Calculated properties

1. SiO2/Si(110) graded interface with C substituted for Si, 2D concentration of 1.59×10¹⁴ atoms per cm²: DFT-HSE06 (remark: energies inside the oxide are probably several eV too high; an idealized interface; this method failed its lab check) relative energy when substituting for Si in the bulk-like region of Si (main interface site = 0) 0.45 eV, energy difference ΔE (substitutional site in the 2nd Si atomic plane minus main interfacial site) 0.00 eV, energy at the Si site in bulk SiO2 relative to the main interface site 5.25 eV